Simulation summary

C$_{3}$GeSi$_{3}$Sn in Cm, #8 | SevenNet-0 (machine-learned potential) | G$_{VRH}$: 60.63 GPa | E$_{Hill}$: 160.3 GPa | polycrystalline Poisson's ratio ν (Hill average): 0.322 | Vickers hardness (empirical model): 9.155 GPa | polycrystalline longitudinal elastic wave velocity v$_{l}$: 7.013 km/s | aggregate shear-wave velocity V$_{S}$: 3.592 km/s